Calculated properties

triclinic Zn2P4O12·8H2O in P-1
functional: r²SCAN
number of 2p electrons per oxygen atom in filled states: 5.1
DOS-weighted average of E − E_VBM over occupied O 2p states: -3.14 eV

monoclinic Bi2OF4 in C2/c
functional: r²SCAN
number of 6s electrons per bismuth atom in filled states: 1.8
DOS-weighted average of E − E_VBM over occupied Bi 6s states: -7.37 eV
number of 6p electrons per bismuth atom in filled states: 1.1
DOS-weighted average of E − E_VBM over occupied Bi 6p states: -3.54 eV
number of 2p electrons per oxygen atom in filled states: 5.0
DOS-weighted average of E − E_VBM over occupied O 2p states: -1.80 eV

triclinic C13H20Br2N4Ni in P-1
functional: r²SCAN+rVV10
number of 2p electrons per nitrogen atom in filled states: 3.2
DOS-weighted average of E − E_VBM over occupied N 2p states: -5.35 eV
number of 1s electrons per hydrogen atom in filled states: 0.6
DOS-weighted average of E − E_VBM over occupied H 1s states: -5.22 eV
number of 3d electrons per nickel atom in filled states: 8.3
DOS-weighted average of E − E_VBM over occupied Ni 3d states: -2.23 eV

tetragonal In4PtPd3Sr2 in P-4m2
functional: r²SCAN
number of 4d electrons per palladium atom in filled states: 9.4
palladium 4d band centre (filled states only, Fermi level at zero): -3.04 eV
number of 5d electrons per platinum atom in filled states: 9.2
platinum 5d band centre (filled states only, Fermi level at zero): -3.03 eV
number of 5s electrons per indium atom in filled states: 1.3
indium 5s band centre (filled states only, Fermi level at zero): -5.70 eV

Sm3Co4Ge13 in Pm-3n
functional: r²SCAN
number of 4p electrons per germanium atom in filled states: 2.6
germanium 4p band centre (filled states only, Fermi level at zero): -3.57 eV

orthorhombic GaRu2Ca2 in Immm
functional: r²SCAN
number of 4d electrons per ruthenium atom in filled states: 7.6
ruthenium 4d band centre (filled states only, Fermi level at zero): -2.15 eV
number of 4s electrons per gallium atom in filled states: 1.4
gallium 4s band centre (filled states only, Fermi level at zero): -6.80 eV
number of 4p electrons per gallium atom in filled states: 2.5
gallium 4p band centre (filled states only, Fermi level at zero): -2.57 eV

tetragonal NbAcO4 in I41/a
functional: r²SCAN
number of 2p electrons per oxygen atom in filled states: 4.8
DOS-weighted average of E − E_VBM over occupied O 2p states: -1.68 eV

CoIr2Zn in R3m
functional: r²SCAN
number of 3d electrons per cobalt atom in filled states: 7.6
cobalt 3d band centre (filled states only, Fermi level at zero): -2.89 eV
number of 5d electrons per iridium atom in filled states: 8.1
iridium 5d band centre (filled states only, Fermi level at zero): -3.43 eV
number of 3d electrons per zinc atom in filled states: 10
zinc 3d band centre (filled states only, Fermi level at zero): -7.63 eV

tetragonal CuMnLa2As2O2 in P-4m2
functional: r²SCAN
number of 5d electrons per lanthanum atom in filled states: 1.4
lanthanum 5d band centre (filled states only, Fermi level at zero): -4.06 eV
number of 4f electrons per lanthanum atom in filled states: 0.2
lanthanum 4f band centre (filled states only, Fermi level at zero): -3.13 eV
number of 3d electrons per manganese atom in filled states: 5.5
manganese 3d band centre (filled states only, Fermi level at zero): -3.25 eV

orthorhombic Ga2Ir3Ti in Cmmm
functional: r²SCAN
number of 4p electrons per gallium atom in filled states: 2.3
gallium 4p band centre (filled states only, Fermi level at zero): -5.35 eV

tetragonal CrNaK2O4 in I-4
functional: r²SCAN+U
number of 3p electrons per potassium atom in filled states: 5.9
DOS-weighted average of E − E_VBM over occupied K 3p states: -14.18 eV
number of 3d electrons per chromium atom in filled states: 3.9
DOS-weighted average of E − E_VBM over occupied Cr 3d states: -4.93 eV
number of 2p electrons per oxygen atom in filled states: 5.0
DOS-weighted average of E − E_VBM over occupied O 2p states: -3.79 eV

ganomalite (MnPb9Ca5Si9O33)
functional: r²SCAN+U
number of 6s electrons per lead atom in filled states: 1.8
DOS-weighted average of E − E_VBM over occupied Pb 6s states: -6.07 eV
number of 6p electrons per lead atom in filled states: 1.0
DOS-weighted average of E − E_VBM over occupied Pb 6p states: -3.49 eV
number of 3d electrons per manganese atom in filled states: 5.2
DOS-weighted average of E − E_VBM over occupied Mn 3d states: -1.68 eV

monoclinic RbSe2IO8 in C2/m
functional: r²SCAN
number of 2p electrons per oxygen atom in filled states: 4.8
DOS-weighted average of E − E_VBM over occupied O 2p states: -2.64 eV

tetragonal ordered Mg0.5Zn0.5Rh in P4/mmm
functional: r²SCAN
number of 4d electrons per rhodium atom in filled states: 8.8
rhodium 4d band centre (filled states only, Fermi level at zero): -1.83 eV
number of 3d electrons per zinc atom in filled states: 10
zinc 3d band centre (filled states only, Fermi level at zero): -6.58 eV

monoclinic Ga2Pd4La3 in C2/m
functional: r²SCAN
number of 4s electrons per gallium atom in filled states: 1.2
gallium 4s band centre (filled states only, Fermi level at zero): -6.62 eV
number of 4p electrons per gallium atom in filled states: 2.2
gallium 4p band centre (filled states only, Fermi level at zero): -2.40 eV

AcUN3 in Pm-3m
functional: r²SCAN
number of 5f electrons per uranium atom in filled states: 2.7
DOS-weighted average of E − E_VBM over occupied U 5f states: -2.03 eV
number of 2p electrons per nitrogen atom in filled states: 3.7
DOS-weighted average of E − E_VBM over occupied N 2p states: -2.52 eV

cubic AlBaGe in P213
functional: r²SCAN
number of 5p electrons per barium atom in filled states: 6.0
barium 5p band centre (filled states only, Fermi level at zero): -14.04 eV
number of 3p electrons per aluminum atom in filled states: 2.3
aluminum 3p band centre (filled states only, Fermi level at zero): -3.13 eV
number of 4s electrons per germanium atom in filled states: 1.4
germanium 4s band centre (filled states only, Fermi level at zero): -8.68 eV

tetragonal Ga4PtIr3Sr2 in P-4m2
functional: r²SCAN
number of 4p electrons per gallium atom in filled states: 2.2
gallium 4p band centre (filled states only, Fermi level at zero): -3.40 eV

monoclinic ErCuTe2O6Br in P21/c
functional: r²SCAN+U
number of 5d electrons per erbium atom in filled states: 1.1
DOS-weighted average of E − E_VBM over occupied Er 5d states: -3.75 eV
number of 3d electrons per copper atom in filled states: 9.2
DOS-weighted average of E − E_VBM over occupied Cu 3d states: -3.65 eV
number of 5s electrons per tellurium atom in filled states: 1.4
DOS-weighted average of E − E_VBM over occupied Te 5s states: -8.58 eV

orthorhombic BiBa3N2 in Cmcm
functional: r²SCAN+rVV10
number of 2p electrons per nitrogen atom in filled states: 3.8
DOS-weighted average of E − E_VBM over occupied N 2p states: -4.30 eV

tetragonal Sc2Zr2CBi2 in I4/mmm
functional: r²SCAN
number of 6s electrons per bismuth atom in filled states: 1.7
bismuth 6s band centre (filled states only, Fermi level at zero): -11.71 eV
number of 6p electrons per bismuth atom in filled states: 3.8
bismuth 6p band centre (filled states only, Fermi level at zero): -3.35 eV

monoclinic ScYLaTe3 in P21/m
functional: r²SCAN+rVV10
number of 5d electrons per lanthanum atom in filled states: 2.1
number of 4f electrons per lanthanum atom in filled states: 0.2
lanthanum 4f band centre (filled states only, Fermi level at zero): -2.16 eV
number of 4d electrons per yttrium atom in filled states: 2.1
number of 3d electrons per scandium atom in filled states: 2.0
scandium 3d band centre (filled states only, Fermi level at zero): -1.55 eV

hexagonal ZnPdNd in P-62m
functional: r²SCAN
number of 5d electrons per neodymium atom in filled states: 2.4
neodymium 5d band centre (filled states only, Fermi level at zero): -2.27 eV
number of 4d electrons per palladium atom in filled states: 9.4
palladium 4d band centre (filled states only, Fermi level at zero): -3.44 eV
number of 3d electrons per zinc atom in filled states: 10
zinc 3d band centre (filled states only, Fermi level at zero): -7.25 eV

orthorhombic Fe2MnCl6 in Ibam
functional: r²SCAN+U+rVV10
number of 3d electrons per manganese atom in filled states: 5.2
DOS-weighted average of E − E_VBM over occupied Mn 3d states: -2.59 eV
number of 3d electrons per iron atom in filled states: 6.2
DOS-weighted average of E − E_VBM over occupied Fe 3d states: -3.33 eV
number of 3p electrons per chlorine atom in filled states: 5.6
DOS-weighted average of E − E_VBM over occupied Cl 3p states: -2.33 eV